Simulation summary

SbAsS3 (P21/c)
functional: r²SCAN+rVV10
calculated band gap of the free-standing monolayer: 2.37 eV

rhombohedral Sb2TeSe2 (R3m)
functional: r²SCAN+rVV10
calculated band gap of the free-standing monolayer: 0.93 eV